Simulation summary

| formula | system | method | remark | result |
|---|---|---|---|---|
| α-Al$_{2}$O$_{3}$ (1-102) surface without adsorbates | etch step *OH + *OH → *O + H2O(g) (H2O forming from OH and a neighbouring OH; once the site has reacted with 2 HCl), supercell cross-section 1.22 nm² | transition-state theory on r²SCAN+rVV10 | not checked against measurements; the initial surface may have a lower form; the products lie above the transition state | log10 rate constant for passage through the transition state (s⁻¹, T = 25 °C) -11.3; log10 rate constant for passage through the transition state (s⁻¹, T = 250 °C) -0.6; log10 rate constant for passage through the transition state (s⁻¹, T = 600 °C) 5.1 |
| wurtzite AlN | molybdenum substitutional on aluminum, M$_{tot}$ = 2 μ_B at q = +1, M$_{tot}$ = 1 μ_B at q = 0 | HSE06 | the spin is unsure | ε(+/0) − E$_{v}$ 3.75 eV; E$_{c}$ − ε(+/0) 1.85 eV |